Formula	Symmetry	System	Functional	Remark	Result
orthorhombic B4P3Sb	Amm2	-	HSE06	-	calculated electronic band gap 1.06 eV
Fe5Co4Pt	P4/mmm	-	PBEsol	-	atomic volume 11.4 Å³/atom
tetragonal Rh8Au	I4/mmm	-3% biaxial strain in the (001) plane	MACE-MPA-0 (machine-learned potential)	-	strain energy Es 31.09 meV atom⁻¹; average of the two in-plane principal stresses (tension taken as positive) -12.26 GPa
Sc2Ge2O7	C2/m	at 9 GPa	mTASK	doubtful	hole conductivity effective mass (directional harmonic mean) 2.472 m_0
hexagonal CsTiI3	P6_3/mmc	-	HSE06	-	largest single-site spin moment (m_max) 1.546 μ_B
trigonal Hf2Nb3N4	P-3m1	-	r²SCAN-L	-	DOS within ~0.2 eV of EF 0.339 states/eV per atom
orthorhombic ordered Ta0.875Nb0.125	Pmmm	-	MACE-MPA-0 (machine-learned potential)	-	atomic volume 18.3 Å³/atom
tetragonal WFeIr2	P4/mmm	-	PBEsol	-	density ρ 19.33 g/cm³; average nearest-neighbor distance ⟨dNN⟩ 2.665 Å; a-axis lattice constant 3.769 Å; c-axis length 3.775 Å; mean distance between the tungsten site and the 12 closest atoms 2.666 Å
orthorhombic FeCoO4	Imm2	on the lattice of FeIrO4	HSE06	-	largest single-site spin moment (m_max) 1.945 μ_B
tetragonal CrPt12Zn3	P4/mmm	-1% biaxial strain in the (001) plane	r²SCAN	-	a-axis lattice constant 3.856 Å; c-axis length 15.76 Å; density ρ 18.35 g/cm³; average nearest-neighbor distance ⟨dNN⟩ 2.727 Å; shortest Zn–neighbor distance in the first coordination shell 2.727 Å; maximum distance from Zn to its first-shell neighbors 2.788 Å
hexagonal UO3 (uranic oxide)	P6/mmm	-	r²SCAN	-	hole conductivity effective mass (directional harmonic mean) 0.805 m_0; median ħω of optical transitions 3.571 eV
rhombohedral CoPd5	R32	-3% biaxial strain in the (0001) plane	SevenNet-0 (machine-learned potential)	-	strain energy Es 26.95 meV atom⁻¹; average of the two in-plane principal stresses (tension taken as positive) -10.49 GPa
monoclinic PtPdNi6Si4	Pm	-	BEEF-vdW	doubtful: it includes the strain energy of another functional's geometry	E_f -0.51 eV per atom
orthorhombic IrCo5Ag2	Amm2	+0.5% uniaxial strain along [001]	HISS	-	calculated electronic band gap 0.00 eV
tetragonal Mg2AuInS4	I-42m	+3% biaxial strain in the (001) plane	PBE0-1/3	-	calculated electronic band gap 3.45 eV
trigonal TiSnVS6	P-31c	-	LDA	-	largest single-site spin moment (m_max) 0.552 μ_B